Mn4Rh4Bi3Sb [P-43m] | AM05 (remark: doubtful: it includes the strain energy of another functional's geometry) | formation energy referenced to the F-43m phases of MnRhSb and MnRhBi: 1.347 meV/atom
Y3Fe2Hg [P4/mmm] | GGA-PBEsol (remark: not the ground state) | net spin moment: 0.4 μB per atom
rhombohedral Li4 Pb1 Sb2 [R-3m, No. 166] | HSE | electron effective mass m*: 0.20 mₑ
trigonal Br6 Ca1 La1 Na1 [P3, No. 143] | r²SCAN (remark: doubtful) | directional harmonic mean hole mass ⟨1/mh*⟩⁻¹: 2.582 mₑ
tetragonal P2 Pt1 Y1 [I-4m2, No. 119] | SevenNet-0 (machine-learned potential) | formation enthalpy: -1.1 eV per atom
tetragonal Pt1 Ta1 Ti1 W1 [P4mm, No. 99] | MACE-MPA-0 (machine-learned potential) | bulk modulus B: 216 GPa
hexagonal N2 Sn1 Ti3 [P63/mmc, No. 194] | LDA (VWN) | theoretical band gap: 0.0 eV
monoclinic Ca1 Mg1 Sr1 Te3 [C2/c, No. 15] | HSE | wavenumber of the lowest-lying optical phonon at the Brillouin zone centre (negative if imaginary): -76.39 1/cm
cubic Pt3 Ti5 [Im-3m, No. 229], fixed Ti5Rh3 cell | HSE | density of states within about 0.2 eV of the Fermi energy: 0.576 states/eV per atom
trigonal ordered Sr0.5Ca0.5AuSn [P-3m1, No. 164] | r²SCAN | density of states within about 0.2 eV of the Fermi energy: 0.300 states/eV per atom | unscreened plasma energy averaged over polarisation directions: 3.671 eV | in-plane Drude plasma frequency: 3.862 eV | free-carrier plasma energy in the c direction: 3.257 eV | orientationally averaged ρλ figure of merit: 26.50 10⁻¹⁶ Ω m² | ρ0λ within the basal plane: 25.07 10⁻¹⁶ Ω m²
monoclinic Al2 Ga1 N1 P2 [Cm, No. 8] | PET-MAD-S 1.6 (machine-learned potential) (remark: without LO-TO splitting) | highest optical phonon frequency at Γ: 639 1/cm
ferroelectric LiTaO3 [R3c], +1.5% uniaxial strain along [0001] | HSE | theoretical lowest direct bandgap: 4.876 eV; vs lab value: unstrained LiTaO3 (R3c): smallest direct gap = 4.9 eV (298 K)
Au2CuAl [P4/mmm], on the lattice of Pt2CuAl | GGA-PBEsol | ρ0λ within the basal plane: 7.724 10⁻¹⁶ Ω m² | ρ0λ along c: 8.006 10⁻¹⁶ Ω m²
cubic Nb1 Rh3 [Pm-3m, No. 221] | HSE12 | wavenumber of the lowest-lying optical phonon at the Brillouin zone centre (negative if imaginary): 151.2 1/cm
orthorhombic O8 Pd1 Pt1 Ru2 [Immm, No. 71] | r²SCAN | density of states within about 0.4 eV of the Fermi energy: 0.578 states/eV per atom
MgZnSe2 [R-3m], -1% biaxial strain in the (0001) plane | GGA-PBEsol | strain energy: 1.931 meV/atom | mean biaxial stress (tension positive): -1.542 GPa
cubic Ag1 Mg1 Pd1 Y1 [F-43m, No. 216] | HSE | volume per atom: 20 Å^3/atom
cubic Cd1 H6 Sr2 [Fm-3m, No. 225] | r²SCAN | electron effective mass m*: 0.46 mₑ
trigonal Be5 Cd1 Te6 [P31m, No. 157] | GGA-PBEsol | ⟨ε∞⟩: 7.785 | static refractive index n(0) averaged over directions: 2.790 | linear birefringence (e-ray index minus o-ray index): 0.023
monoclinic Cd2 Mg1 Se2 Te1 [Cm, No. 8] | GGA-PBEsol | volume per atom: 29 Å^3/atom
hexagonal H [P63/mmc, No. 194], under 1 GPa | rVV10 (remark: without LO-TO splitting) | highest optical phonon frequency at Γ: 4362 1/cm
tetragonal Cu1 Mn1 N1 Ni2 [P4/mmm, No. 123] | r²SCAN (remark: not the ground state) | density of states within about 0.4 eV of the Fermi energy: 0.552 states/eV per atom | spin polarization around the Fermi energy: -23.75 % | maximum spin magnetic moment on a single atom: 3.339 Bohr magnetons
ScGaAlN3 [I4mm] | r²SCAN | theoretical band gap: 1.2 eV
NiAl3 [C2/m] | GGA-PBEsol | density of states within about 0.2 eV of the Fermi energy: 0.474 states/eV per atom | ⟨vF⟩: 6.616 10⁵ m/s
D03 Fe3Ga, [001]–[110] shear strain: +6.75% | GGA-PBEsol | wavenumber of the lowest-lying optical phonon at the Brillouin zone centre (negative if imaginary): 186.2 1/cm
Ti2Mo [I4/mmm] | GGA-PBEsol (remark: without LO-TO splitting) | highest optical phonon frequency at Γ: 276 1/cm
Y2ZrN3 [C2/m] | optB88-vdW | density of states within about 0.4 eV of the Fermi energy: 0.201 states/eV per atom
triclinic Mg1 O8 P4 [P-1, No. 2] | GGA-PBEsol (remark: doubtful) | ⟨ε∞⟩: 4.243 | static refractive index n(0) averaged over directions: 2.060
trigonal ordered AlAs0.5Sb0.5 [P3m1, No. 156], -0.5% biaxial strain parallel to (0001) | r2SCAN+rVV10 | strain energy: 0.613 meV/atom | mean biaxial stress (tension positive): -0.748 GPa
tetragonal La2 Mg1 [P4/mmm, No. 123] | HSE | volume per atom: 34 Å^3/atom
tetragonal Ag1 Au1 Ir2 Sn8 [I4/mmm, No. 139] | HSE | density of states within about 0.4 eV of the Fermi energy: 0.359 states/eV per atom
LaLuCu2O2Te2 [P4mm] | GGA-PBEsol | wavenumber of the lowest-lying optical phonon at the Brillouin zone centre (negative if imaginary): 44.38 1/cm